diamond-cubic Ge, (111) face, 16.6 Å film with H-terminated surfaces
functional: HSEsol
valence band maximum below the vacuum level: 4.78 eV

PbBrI (R3m), sheet, 1-layer-thick film
functional: PBE
remark: doubtful
valence band maximum below the vacuum level: 6.55 eV

gray As (R3̄m), (112̄0) face, t_film = 13.3 Å
functional: vdW-DF2
remark: doubtful: the k-points may have missed a band edge, or a crossing of bands
valence band maximum below the vacuum level: 4.94 eV

Si2GeSn (R3m), (11-20) surface, 6.2 Å film, hydrogen-capped
functional: HSE06
valence band maximum below the vacuum level: 5.09 eV